First-principles data

optB88-vdW//rev-vdW-DF2 run on Nb(CH3)3Cl2 on N(CH3)2-covered, Si-terminated NbSi2(10-12) (N(CH3)2 coverage 3.3 nm⁻²), 1.53 nm² surface supercell (remark: the search may have missed a lower arrangement of the layer; a rough estimate, and no saddle; the path's top lies elsewhere) finished: energy barrier for the molecule to penetrate the adlayer, relative to the gas phase = 0.78 eV
optB88-vdW//rev-vdW-DF2 run on Al(CH3)3(ads) on (Al,Rh)-terminated RhAl(110) with PF3(ads) already present at 3.0 nm⁻², 1.01 nm² surface supercell (remark: a rough estimate, and no saddle) finished: energy barrier for the molecule to penetrate the adlayer, relative to the gas phase = -0.02 eV
r²SCAN+rVV10//rev-vdW-DF2 run on MoBr4 adsorbed on Mo(110) precovered with 10.7 CO per nm², 1.12 nm² cell (remark: a rough estimate, and no saddle; the path's top lies elsewhere) finished: energy barrier for the molecule to penetrate the adlayer, relative to the gas phase = 0.68 eV
RPBE//rev-vdW-DF2 run on Al(N(CH3)2)3 adsorbed on Al/Sc-terminated Al3Sc(111) precovered with 5.4 I per nm², 2.03 nm² surface supercell (remark: a rough estimate, and no saddle) finished: energy barrier for the molecule to penetrate the adlayer, relative to the gas phase = 3.06 eV
r²SCAN+rVV10//rev-vdW-DF2 run on Rh(111) precovered with 6.4 CH3/nm² and bearing adsorbed Rh(C2H4)2(acac), 1.57 nm² cell, acac: acetylacetonate (remark: the slab's lower magnetic state isn't used; a rough estimate, and no saddle; the path's top lies elsewhere) finished: energy barrier for the molecule to penetrate the adlayer, relative to the gas phase = 0.31 eV